Q: What does PBEsol on r²SCAN+rVV10 geometries give for a free-standing (100) film of 8 cation layers cut from tetragonal (P42/nmc) HfO2 (indexed on a 3.6 × 3.6 × 5.2 Å cell, with 3 NH3 taken up on each face per 37 Å² cell) (remark: not checked against measurements)?
A: The surface formation energy (mean of both faces, relative to the crystal and free NH3 at 0 K) is 0.2 J/m2, the E − E_ref (ref.: bulk monoclinic P21/c with isolated NH₃ at 0 K) is 195.2 meV per cation and the parent bulk phase energy with the monoclinic (P21/c) bulk set to zero is 134.8 meV per cation.

Task: estimate the one-shot HSE06 on r²SCAN+rVV10 orbitals and geometries result for a free-standing (001) film of 12 cation layers cut from polar orthorhombic (Pca21) Hf0.5Zr0.5O2 (polar axis c, Hf and Zr in alternate planes, 1×2 cell, with 1 × (O²⁻ added on the positive face and O²⁻ taken off on the negative face) per 53 Å² cell) (remark: not checked against measurements).
Answer: surface formation energy (mean of both faces) 1.8 J/m2, E − E(bulk monoclinic P21/c) 314.0 meV per cation and parent bulk phase energy with the monoclinic (P21/c) bulk set to zero 66.7 meV per cation

Q: What does HSE06 on r²SCAN+rVV10 geometries give for a freestanding ZrO₂ membrane with (100) faces and 6 cation layers, derived from the polar oIII polymorph (Pca2_1) (polar c axis, bare surfaces) (remark: not checked against measurements)?
A: The surface formation energy (mean of both faces) is 1.4 J/m2, the E − E(bulk monoclinic P21/c) is 430.4 meV per cation, the parent bulk phase energy with the monoclinic (P21/c) bulk set to zero is 62.7 meV per cation and the magnitude of the vacuum potential step across the slab is 0.00 eV.